First-principles data

Crystal  Space group  Case  lab value  Functional  Remark  Theoretical minimum direct band gap [eV]
Hf3ZrSe8  Amm2  -1.5% biaxial strain in the (001) plane  -  DFT-PBE  doubtful: the gap is so narrow that the bands may be crossed or inverted  0.089
In3GaTe2Se2  P3m1  +1% uniaxial strain along [1-100]  -  HSE03  -  0.596
InAl2P2As  Imm2  -  -  DFT-PBE  -  1.254
Ta2NbVO10  Amm2  -  -  PBE0  -  4.133
Sc2AgNaS4  C2/m, No. 12  1 GPa  -  DFT-PBE  -  1.446
Sb2OTe2  -  isolated sheet  -  PBE+D3(BJ)  -  1.010
SnGeO2  Cm  -  -  rev-vdW-DF2  -  1.864
BaSnP2O8  C2/m  -4.5% uniaxial strain along [010]  unstrained BaSnP2O8 (C2/m): optical gap = 3.65 eV (UV absorption edge, UV-Vis absorption)  DFT-r2SCAN  -  4.975